crystal; symmetry; case; functional; remark; result
4H-silicon carbide; P6₃mc; B–Sc complex (B_C–Sc_Si), lowest formation energy configuration for each q; HSE06; not checked against measurements; "change in defect formation energy at -1.5% volumetric strain under hydrostatic deformation, charge state 0 252 meV; change in defect formation energy at +1.5% volumetric strain under hydrostatic deformation, charge state 0 -250 meV; ΔE_form (-2% biaxial strain, (001) plane, q = 0) 550 meV; ΔE_form (+2% biaxial strain, (001) plane, q = 0) -608 meV; formation energy at -1% strain under [100] uniaxial stress relative to the unstrained crystal, charge state 0, energetically most favourable orientation 62 meV; formation energy at +1% strain under [100] uniaxial stress relative to the unstrained crystal, charge state 0, energetically most favourable orientation -181 meV"
wurtzite gallium nitride; P6₃mc; Ca–Li complex (Ca_Ga–Liᵢ), lowest formation energy configuration for each q; HSE06; not checked against measurements; "change in defect formation energy at -1.5% volumetric strain under hydrostatic deformation, charge state 0 295 meV; change in defect formation energy at +1.5% volumetric strain under hydrostatic deformation, charge state 0 -289 meV; ΔE_form (-2% biaxial strain, (001) plane, q = 0) 671 meV; ΔE_form (+2% biaxial strain, (001) plane, q = 0) -684 meV; formation energy at -1% strain under [100] uniaxial stress relative to the unstrained crystal, charge state 0, energetically most favourable orientation 106 meV; formation energy at +1% strain under [100] uniaxial stress relative to the unstrained crystal, charge state 0, energetically most favourable orientation -122 meV"
tetragonal rutile tin dioxide; -; Re at the Sn position, lowest formation energy configuration for each q; HSE06; "the supercell may bias an open shell's anisotropy; not checked against measurements"; "ΔE_form at ε_vol = -1.5% (hydrostatic), q = +1, EF at VBM -82 meV; ΔE_form at ε_vol = +1.5% (hydrostatic), q = +1, EF at VBM 79 meV; strain-induced shift in formation energy under -2% in-plane biaxial strain on (001), q = +1, EF = E_VBM -172 meV; strain-induced shift in formation energy under +2% in-plane biaxial strain on (001), q = +1, EF = E_VBM 141 meV; ΔE^f (q = +1, EF = Ev, σ ∥ [100], ε = -1%) -19 meV; ΔE^f (q = +1, EF = Ev, σ ∥ [100], ε = +1%) 14 meV"